Simulation summary

hybrid DFT (HSE06) run on HgAg₃ (Pm3̄m) finished: calculated bandgap energy = 0.0 eV
DFT (LDA) run on CrO2Cl2 (P21), at 0.5 GPa finished: calculated bandgap energy = 2.3 eV
DFT (PBEsol) run on PtPd₃CoCu₅ (Pmm2) finished: calculated bandgap energy = 0.0 eV
DFT (PBEsol) run on ordered Zr₀.₅Ti₀.₅PdSi (R3m), +2.4% biaxial strain parallel to (112̄0) finished: threshold energy for strong absorption (10 per micrometer) = 1.436 eV, optical reflectance for 589 nm light = 59.49 %, 589 nm refractive index = 5.064, k (589 nm) = 3.637, 193 nm refractive index = 1.225, k (193 nm) = 2.607
hybrid DFT (HSE06) run on MnFe2 (Cmcm) finished: N(E) within ~0.2 eV of EF = 0.750 states/eV per atom
DFT (LDA) run on ordered InP₀.₅As₀.₅ (P4̄m2) (remark: doubtful: the gap is so narrow that the bands may be crossed or inverted) finished: calculated bandgap energy = 0.1 eV
hybrid DFT (HSE06) run on HfTiAsSb (P3m1), P3m1 order with 12% unlike pairs finished: N(E) within ~0.4 eV of EF = 0.420 states/eV per atom
DFT (r2SCAN) run on ordered Hg₀.₇₅Zn₀.₂₅S (Amm2), Imm2-type ordering finished: V/N = 24 A^3/atom